First-principles data

At the DFT (r2SCAN) level, Cs₂TlAsTe (C2/m) shows a computed Eg of 1.05 eV.

At the DFT (r2SCAN) level, B2TeSe4 (I4/m) shows a high-frequency dielectric constant of 9.81.